Calculated properties

Iridium-on-aluminum-site plus aluminum monovacancy pair in cubic AlIr (space group Pm-3m) was studied in RPBE (remark: the same calculation in r2SCAN missed its lab check on diffusion in compounds), where its migration barrier equals 1.56 eV. Within GGA-PBEsol, a missing Si atom in hexagonal dipalladium silicide (space group P-62m) (remark: the same calculation in r2SCAN missed its lab check on diffusion in compounds; a lower path may exist; the crystal distorts easily, so it may depend on the cell) is found to have a migration barrier (in the basal plane) of 2.13 eV and an activation energy of diffusion, formation plus migration (in the basal plane, stoichiometric crystal at 300 °C) of 3.88 eV.